- Sc2Pt2Bi [P4/mbm]: r²SCAN interband ε2 (3 eV) 14, interband ε2 (5 eV) 10
- Sn2SbSe6 [#12]: r2SCAN+rVV10 interband ε2 (0.5 eV) 0.00, interband ε2 (0.75 eV) 0.34, interband ε2 (1 eV) 11, interband ε2 (1.25 eV) 5.7, interband ε2 (1.5 eV) 3.4, interband ε2 (2 eV) 2.8
- Sc4AuC2S [P-6m2]: r²SCAN interband ε2 (0.5 eV) 10, interband ε2 (0.75 eV) 13, interband ε2 (1 eV) 8.6, interband ε2 (1.25 eV) 5.5, interband ε2 (1.5 eV) 4.2, interband ε2 (2 eV) 16
- CaLaSi4 [#119]: r²SCAN interband ε2 (3 eV) 15, interband ε2 (5 eV) 8.6
- Sc3PtCu2In3 [#189]: r²SCAN interband ε2 (3 eV) 10, interband ε2 (5 eV) 8.6
- Nd3Ni2Sn7 [#65]: r²SCAN interband ε2 (3 eV) 15, interband ε2 (5 eV) 8.3
- RuRhPt2 [#8]: r²SCAN interband ε2 (3 eV) 15, interband ε2 (5 eV) 4.6
- HfNiB4 [#55]: r²SCAN interband ε2 (0.5 eV) 64, interband ε2 (0.75 eV) 41, interband ε2 (1 eV) 29, interband ε2 (1.25 eV) 23, interband ε2 (1.5 eV) 20, interband ε2 (2 eV) 14
- ZrTiAg4 [#123]: r²SCAN interband ε2 (3 eV) 11, interband ε2 (5 eV) 9.6
- Cu5Ag2 [#139]: r²SCAN interband ε2 (3 eV) 5.2, interband ε2 (5 eV) 5.1
- Ca3Au2 [R-3]: r²SCAN interband ε2 (3 eV) 2.1, interband ε2 (5 eV) 4.7
- ScSe (scandium monoselenide) [#187]: r²SCAN interband ε2 (0.5 eV) 0.29, interband ε2 (0.75 eV) 2.5, interband ε2 (1 eV) 4.4, interband ε2 (1.25 eV) 8.3, interband ε2 (1.5 eV) 12, interband ε2 (2 eV) 7.9
- Zr2RhPt [Amm2]: r²SCAN interband ε2 (3 eV) 15, interband ε2 (5 eV) 11
- Pt6GaSn [#121]: r²SCAN interband ε2 (3 eV) 17, interband ε2 (5 eV) 7.6
- TaPtZn [P-62m]: r²SCAN interband ε2 (3 eV) 16, interband ε2 (5 eV) 9.6
- ScAu4In [#12]: r²SCAN interband ε2 (3 eV) 13, interband ε2 (5 eV) 7.0